DFT results

## MgSnO2 (Pm), in the unit cell of CdSnO2
rev-vdW-DF2 results
harmonic average of the effective mass of holes over crystal directions: 1.008 m_e